DFT results

Compound, Case, Theory, Remark, Result
α-cristobalite SiO2(101) with 4.9 single silanols per nm², "band of the symmetric N-C stretch of CH3 bonded to N (the higher in wavenumber of 2 such; 2 modes per cell) at the reacting site after the step Al-O-H* + Hf(NMe2)4 → Al-O-Hf(NMe2)3* + HNMe2 (earlier: AlMe3 monomer binds at O-H and loses Me as CH4, then H2O replaces the grafted group's Me with OH, releasing CH4 (twice)), 1.6 nm² cell", r2SCAN+rVV10, such values missed their lab check in r2SCAN+rVV10; the product may have lower forms, harmonic wavenumber of the lowest mode in the band 969 cm⁻¹; maximum harmonic wavenumber among the band's modes 994 cm⁻¹
"Ge(100)-(2×1), with one OH and one H on each dimer, and every OH on the same side of the row", "band of the Ge-O stretch of OH bonded to Ge (2 modes per cell) at the reacting site after the step O-H* + MoO2Cl2 → O-MoO2Cl* + HCl, 1.3 nm² cell", r2SCAN+rVV10, the product may have lower forms, harmonic wavenumber of the lowest mode in the band 624 cm⁻¹; maximum harmonic wavenumber among the band's modes 650 cm⁻¹; band position in the harmonic approximation with the electric vector perpendicular to the surface 639 cm⁻¹; harmonic frequency for in-plane polarization 633 cm⁻¹
"Si(100)-(2×1), with one H on each dimer atom", "band of the bend of SiH bonded to three Si (8 modes per cell) at the reacting site before the step Si-H* + Mo(NtBu)2(NMe2)2 → Si-Mo(NtBu)2(NMe2)* + HNMe2, 1.2 nm² cell", r2SCAN+rVV10, -, harmonic wavenumber of the lowest mode in the band 599 cm⁻¹; maximum harmonic wavenumber among the band's modes 634 cm⁻¹